compound  symmetry  case  theory  remark  E_f [eV]
MnRu2As  P4/mmm  neutral As-on-Mn antisite, 32-atom cell, from the pure elements  GGA-PBEsol  -  0.2
InZn2Mg5  Fmmm, #69  neutral magnesium self-interstitial (Mg_i), 32-atom cell, from the pure elements  GGA-PBEsol  doubtful: the cell, or its vacuum, may be too small for this result  0.7
FePO4  P-1  neutral O vacancy (site 1 of 4), 36-atom cell, from the pure elements  GGA-PBEsol  -  4.1
Al3Ni2Co6Rh  Fmmm, #69  neutral nitrogen interstitial (N_i), 36-atom cell, from the pure elements  PET-OMat-S (machine-learned potential)  doubtful: it relaxed to a cell whose proportions differ from the given one's by over 8%  -0.1
Fe14GaGe  Cmmm  neutral Fe vacancy (site 1 of 6), 32-atom cell, from the pure elements  r²SCAN+rVV10  -  2.2
TiNa4O4  P-1, #2  neutral vacancy on the oxygen sublattice (V_O) (site 4 of 4), 36-atom cell, from the pure elements  MACE-MPA-0+D3(BJ) (machine-learned potential)  -  6.2
ordered In0.5Ga0.5S0.125Se0.875  P1, #1  neutral selenium self-interstitial (Se_i), 32-atom cell, from the pure elements  HSE06+D3(BJ)  doubtful: it includes the strain energy of another functional's geometry  0.2
La4SbN2  P2_1/m, #11  neutral vacancy on the lanthanum sublattice (V_La) (16-fold site), 28-atom cell, from the pure elements  HSE  doubtful: it includes the strain energy of another functional's geometry  2.1